Computed values

1. TaNb2Mo2Rh (I4mm): GGA-PBEsol bulk modulus K 238 GPa
2. TiSn3C4 (P3m1, #156): GGA-PBEsol static k value 16
3. ordered Ga0.25Al0.75As0.25Sb0.75 (Amm2, #38): rev-vdW-DF2 (remark: without LO-TO splitting) top zone-centre optical mode 337 cm^-1
4. ordered HgSe0.5S0.5 (C2/m, #12): PET-OMat-S (machine-learned potential) softest optical mode frequency at q = 0 (negative if unstable) -64.30 cm^-1